Simulation summary

According to CCSD(T)//ωB97X-D3(BJ), the MoHF2⁺ + F + 2e⁻ channel in electron ionization of gaseous MoHF3 (remark: not checked against measurements) has a thermochemical threshold energy at 0 K of 14.18 eV.

At the ωB97M-V//ωB97X-D3(BJ) level, the electron-attachment-induced cleavage of vapor-phase MoH2Cl into neutral MoH2 and the atomic chlorine anion (remark: not checked against measurements) shows a thermochemical threshold energy at 0 K of 0.39 eV.

At the PBE0-D3(BJ)//ωB97X-D3(BJ) level, the gas-phase dissociative ionization e⁻ + GaMe2(GeH3) → GaMe2⁺ + GeH3 + 2 e⁻ (remark: not checked against measurements) shows a thermochemical threshold energy at 0 K of 8.76 eV.

At the B2GP-PLYP-D3(BJ)//ωB97X-D3(BJ) level, the production of OH⁻ plus SiH2 by dissociative attachment of a free electron to vapor-phase SiH2(OH) (remark: not checked against measurements) shows a thermochemical threshold energy at 0 K of 2.56 eV.

At the ωB97M-V//ωB97X-D3(BJ) level, the gas-phase dissociative electron attachment e⁻ + FeCl → Fe⁻ + Cl (remark: not checked against measurements; a ground state's spin is unsure) shows a thermochemical threshold energy at 0 K of 3.23 eV.

At the r²SCAN-D4//ωB97X-D3(BJ) level, the gas-phase dissociative ionization e⁻ + Ge(CH2tBu)Cl3 → Ge(CH2tBu)Cl2 + Cl⁺ + 2 e⁻ (remark: not checked against measurements) shows a thermochemical threshold energy at 0 K of 16.90 eV.

At the r²SCAN-D4//ωB97X-D3(BJ) level, the gas-phase dissociative ionization e⁻ + Fe(acac) → Fe + acac⁺ (rearranged) + 2 e⁻ (acac: acetylacetonato) (remark: not checked against measurements; a ground state's spin is unsure) shows a thermochemical threshold energy at 0 K of 12.22 eV.

At the B2GP-PLYP-D3(BJ)//ωB97X-D3(BJ) level, the gas-phase ion-pair formation e⁻ + InMe3(thf) → InMe3⁻ + THF⁺ + e⁻ (thf: tetrahydrofuran) (remark: not checked against measurements) shows a thermochemical threshold energy at 0 K of 9.75 eV.

At the B2GP-PLYP-D3(BJ)//ωB97X-D3(BJ) level, the gas-phase ion-pair formation e⁻ + Bi(OMe)3 → Bi(OMe)2⁻ + OCH3⁺ (rearranged) + e⁻ (remark: not checked against measurements) shows a thermochemical threshold energy at 0 K of 8.52 eV.

At the CCSD(T)//ωB97X-D3(BJ) level, the gas-phase dissociative ionization e⁻ + SbCl5 → SbCl4 + Cl⁺ + 2 e⁻ (remark: not checked against measurements) shows a thermochemical threshold energy at 0 K of 15.44 eV.

At the PBE0-D3(BJ)//ωB97X-D3(BJ) level, the gas-phase dissociative ionization e⁻ + NHiPr → iPr⁺ + NH + 2 e⁻ (parent molecule: isopropylaminyl radical) (remark: not checked against measurements) shows a thermochemical threshold energy at 0 K of 10.64 eV.

At the B2GP-PLYP-D3(BJ)//ωB97X-D3(BJ) level, the electron-attachment-induced cleavage of vapor-phase HfCl2I into neutral HfClI and the atomic chlorine anion (remark: not checked against measurements) shows a thermochemical threshold energy at 0 K of 1.71 eV.

According to r²SCAN-D4//ωB97X-D3(BJ), the gas-phase dissociative ionization e⁻ + Si(NMe2)3(OEt) → Si(NMe2)2(OEt)⁺ + NMe2 + 2 e⁻ (remark: not checked against measurements) has a thermochemical threshold energy at 0 K of 9.23 eV.

At the PBE0-D3(BJ)//ωB97X-D3(BJ) level, the gas-phase dissociative electron attachment e⁻ + Cu(acac)(PH3) → Cu(PH3)⁻ (as loosely held pieces) + acac (acac: acetylacetonato) (remark: not checked against measurements) shows a thermochemical threshold energy at 0 K of 3.37 eV.

According to PBE0-D3(BJ)//ωB97X-D3(BJ), the gas-phase dissociative electron attachment e⁻ + MoMe(CO)2 → MoMe(CO)⁻ + CO (remark: not checked against measurements; a ground state's spin is unsure) has a thermochemical threshold energy at 0 K of 0.92 eV.

According to ωB97M-V//ωB97X-D3(BJ), the gas-phase ion-pair formation e⁻ + InHMeCl → InHMe⁺ + Cl⁻ + e⁻ (remark: not checked against measurements) has a thermochemical threshold energy at 0 K of 6.92 eV.

At the ωB97M-V//ωB97X-D3(BJ) level, the gas-phase ion-pair formation e⁻ + NiI → Ni⁺ + I⁻ + e⁻ (remark: not checked against measurements) shows a thermochemical threshold energy at 0 K of 7.53 eV.

According to ωB97M-V//ωB97X-D3(BJ), the InCl2⁺ + Cl + 2e⁻ channel in electron ionization of gaseous InCl3 (remark: not checked against measurements) has a thermochemical threshold energy at 0 K of 11.78 eV.

At the B2GP-PLYP-D3(BJ)//ωB97X-D3(BJ) level, the gas-phase dissociative electron attachment e⁻ + IrCp(NH3) → Ir(NH3)⁻ (as loosely held pieces) + Cp (remark: not checked against measurements) shows a thermochemical threshold energy at 0 K of 2.91 eV.

At the ωB97M-V//ωB97X-D3(BJ) level, the gas-phase dissociative electron attachment e⁻ + BH(NHMe)2 → B(NHMe)2 + H⁻ (remark: not checked against measurements) shows a thermochemical threshold energy at 0 K of 3.89 eV.

According to r²SCAN-D4//ωB97X-D3(BJ), the gas-phase dissociative ionization e⁻ + AlCl2(NMe3) → AlCl2⁺ + NMe3 + 2 e⁻ (remark: not checked against measurements) has a thermochemical threshold energy at 0 K of 9.37 eV.

According to B2GP-PLYP-D3(BJ)//ωB97X-D3(BJ), the electron-attachment-induced cleavage of vapor-phase WClBr4 into neutral WClBr3 and the atomic bromine anion (remark: not checked against measurements) has a thermochemical threshold energy at 0 K of -0.95 eV.

At the r²SCAN-D4//ωB97X-D3(BJ) level, the gas-phase ion-pair formation e⁻ + Hdmpd → (CH3)2CCHCCH2⁺ + CH3⁻ + e⁻ (parent molecule: 2,4-dimethyl-1,3-pentadiene) (remark: not checked against measurements) shows a thermochemical threshold energy at 0 K of 10.00 eV.

At the r²SCAN-D4//ωB97X-D3(BJ) level, the gas-phase electron-impact dissociative ionization e + InF(OH)2 → InF(OH)⁺ + OH + 2e (remark: not checked against measurements) shows a thermochemical threshold energy at 0 K of 11.72 eV.